First-principles data

Formula	Symmetry	Theory	Nearest-neighbour spacing d(Fe–Fe) [angstrom]	Minimum Fe–Pd interatomic distance [angstrom]	Minimum Fe–Rh interatomic distance [angstrom]
Fe2RhPd2	#12	r2SCAN	2.58	2.60	2.63